Q: What does PBEsol ΔSCF on r2SCAN+rVV10 geometries give for a surface Al atom (bonded to 5 O, and to P of the adsorbate; 2.0 Å below the adsorbate-free surface's top heavy atom) beside intact adsorbed PH3 on amorphous Al2O3 with 7.2 OH groups/nm² (at a coverage of 0.90/nm²) (remark: its lab check passed, but had no case like this; one small patch, and a learned potential made the glass; the surface is metastable, as it has a lower form)?
A: The ΔBE(Al 2p3/2) vs. the substrate peak is 0.63 eV.